Calculations on monoclinic Na2SnZrSe2S2 (P2/m) with DFT (LDA) yield a volume per atom of 22 Å^3/atom.
Calculations on cubic PtSi2 (Fm-3m) with HISS yield a volume per atom of 16 Å^3/atom.